1. indium zinc oxide (amorphous, 5 In per 1 Zn), In atom (with a share of the trapped electrons; neighbours O at 2.18, 2.25, 2.28, 2.30 and 2.41 Å; nearest metal In at 3.14 Å; 1.65 Å from the defect) at an O vacancy (charge 0; the missing O was bonded to 3 In; nearest metals In at 1.7 Å, In at 1.8 Å, In at 2.1 Å, In at 3.5 Å and In at 3.8 Å): LAK ΔSCF on r²SCAN geometries (remark: not checked against measurements; a learned potential made the glass; it may ionize in a larger cell) indium 3d core-level binding energy minus its mean value in the film without defects -0.03 eV
2. zinc-blende InP (F-43m), N on P's site next to a vacancy of P, charge +1, atom: In with 1 N at 2.18 Å and 2 P at 2.53 to 2.54 Å, 2.2 Å from the defect: r²SCAN ΔSCF (remark: such values missed their lab check, which had only other elements; one k-point can split like atoms by about 0.3 eV) In 3d core-level shift (CLS) referenced to the ideal bulk crystal 0.89 eV, In 3d BE shift due to initial-state effects, relative to the perfect lattice 0.87 eV, final-state relaxation contribution to the In 3d BE shift from the perfect-lattice value 0.02 eV
3. indium gallium oxide (amorphous, 2 In per 1 Ga), In atom (neighbours O at 2.13, 2.16, 2.19, 2.22, 2.25 and 2.37 Å; nearest metal In at 3.26 Å; 2.53 Å from the defect) at interstitial H (charge +1; as a hydroxyl; nearest metals In at 2.5 Å, In at 2.7 Å, In at 2.7 Å, In at 2.8 Å and In at 2.9 Å): HSE06 ΔSCF on r²SCAN geometries (remark: not checked against measurements; a learned potential made the glass; without the cell's charged background, about 0.2 eV higher per unit of positive charge) indium 3d core-level binding energy minus its mean value in the film without defects 0.50 eV
4. non-crystalline In–Ga–Zn oxide with [In]:[Ga]:[Zn] = 10:1:1, In atom (neighbours O at 2.07, 2.10, 2.25, 2.25, 2.26 and 2.39 Å; nearest metal Zn at 3.14 Å), quenched, defect-free, sample ID 7: LAK ΔSCF on r²SCAN geometries (remark: not checked against measurements; a learned potential made the glass) indium 3d core-level binding energy minus its mean value in the film without defects 0.14 eV
5. indium gallium oxide (amorphous, 3 In per 1 Ga), In atom (neighbours O at 2.07, 2.11, 2.16 and 2.20 Å; H at 1.79 Å; nearest metal In at 3.36 Å; 1.79 Å from the defect) at interstitial H (charge -1; as H on metal; nearest metals In at 1.8 Å, In at 1.9 Å, In at 3.0 Å, In at 3.1 Å and In at 3.1 Å): HSE06 ΔSCF on r²SCAN geometries (remark: not checked against measurements; a learned potential made the glass; usually not the lowest form at this charge; without the cell's charged background, about 0.2 eV higher per unit of positive charge) indium 3d core-level binding energy minus its mean value in the film without defects -0.06 eV
6. non-crystalline In–Ga–Zn oxide with [In]:[Ga]:[Zn] = 3:2:1, In atom (neighbours O at 2.14, 2.14, 2.15, 2.18 and 2.22 Å; nearest metal Ga at 3.03 Å; 2.02 Å from the defect) at an O vacancy (charge +2; the missing O was bonded to 3 In; nearest metals In at 2.0 Å, In at 2.3 Å, In at 2.4 Å, Ga at 3.1 Å and Ga at 3.4 Å): r²SCAN ΔSCF (remark: not checked against measurements; a learned potential made the glass; without the cell's charged background, about 0.2 eV higher per unit of positive charge) indium 3d core-level binding energy minus its mean value in the film without defects 0.77 eV
7. bixbyite In2O3 (#206), indium vacancy defect neighboring gallium replacing indium, charge -1, on the In site with 6 O at 2.13 to 2.23 Å, atom: In with 5 O at 2.05 to 2.22 Å, 3.4 Å from the defect: HSE06 ΔSCF on r²SCAN geometries (remark: such values missed their lab check, which had only other elements) In 3d core-level shift relative to the same site in the perfect crystal -0.19 eV, In 3d core-level shift with respect to the site-averaged pristine bulk value -0.17 eV
8. amorphous In-Ga-Zn oxide (In:Ga:Zn = 2:1:3), In atom (neighbours O at 2.13, 2.16, 2.19, 2.25 and 2.27 Å; H at 1.92 Å; nearest metal Zn at 3.20 Å; 1.92 Å from the defect) at an O vacancy holding two H (charge +2; as one H on metal and a hydroxyl; the missing O was bonded to 3 In and 1 Zn; nearest metals In at 2.1 Å, In at 2.1 Å, Zn at 2.5 Å, In at 2.6 Å and Zn at 3.2 Å): LAK ΔSCF on r²SCAN geometries (remark: not checked against measurements; a learned potential made the glass; without the cell's charged background, about 0.2 eV higher per unit of positive charge) indium 3d core-level binding energy minus its mean value in the film without defects 0.36 eV
9. non-crystalline In–Ga–Zn oxide with [In]:[Ga]:[Zn] = 5:1:6, In atom (with a share of the trapped electrons; neighbours O at 2.10, 2.29 and 2.31 Å; nearest metal In at 3.26 Å; 1.68 Å from the defect) at an O vacancy with one H 3.2 Å away (charge -1; as H on metal; the missing O was bonded to 1 In, 1 Ga and 1 Zn; the metals nearest to the vacant site are In at 1.7 Å, In at 2.0 Å, In at 2.3 Å, Zn at 2.3 Å and Zn at 3.7 Å): LAK ΔSCF on r²SCAN geometries (remark: not checked against measurements; a learned potential made the glass; the structure isn't a minimum in HSE06; metals trap two of the electrons, and in HSE06 such forms are almost never as stable as charge +1; without the cell's charged background, about 0.2 eV higher per unit of positive charge) indium 3d core-level binding energy minus its mean value in the film without defects -0.27 eV